tetragonal germanium monophosphide, neutral Ge antisite on the P site (GeP), 32-site supercell, μ_Ge at the Ge-rich limit
functional: PET-OMat-S (machine-learned potential)
defect formation enthalpy ΔH_f: 0.7 eV